DFT results

SevenNet-l3i5 (machine-learned potential) run on triclinic Mg6S3OSe2 (P1, #1) finished: speed of sound (shear waves, polycrystal) = 2.759 km s⁻¹, θD from the mean sound velocity = 329.7 K
PBEsol run on MgCuInTe2S (Cm) finished: speed of sound (shear waves, polycrystal) = 1.901 km s⁻¹, θD from the mean sound velocity = 210.9 K